We ran DFT (PBEsol) on a neutral Cu-on-Ga antisite (next to 6 Cu) in Hf2NiCu3Ga2 in P3m1 (32-atom cell) and found that its density of states within about 0.4 eV of the Fermi level is 0.483 states/eV per atom.